Calculations on Cl6InK2Pu (P21/c) with r2SCAN+U yield an absolute difference between majority- and minority-spin VBM energies of 0.36 eV and an energy separation between the spin-up and spin-down conduction band minima of 1.64 eV.
With r2SCAN+U, we obtain for pyrochlore Mn2O7Tm2 an absolute difference between majority- and minority-spin VBM energies of 0.02 eV and an energy separation between the spin-up and spin-down conduction band minima of 1.22 eV.
Calculations on BaWF6 (C2/m) with r2SCAN+U yield an absolute difference between majority- and minority-spin VBM energies of 3.54 eV and an energy separation between the spin-up and spin-down conduction band minima of 1.01 eV.
Calculations on AgF6Mo (P-1) with r2SCAN+U yield an absolute difference between majority- and minority-spin VBM energies of 0.49 eV and an energy separation between the spin-up and spin-down conduction band minima of 0.59 eV.